Simulation summary

Task: estimate the DFT-PBE result for TiHfN2 (P4/mmm).
Answer: average DOS within approximately ±0.2 eV of the Fermi level 0.384 states/eV per atom and average Fermi velocity 7.733 10⁵ m/s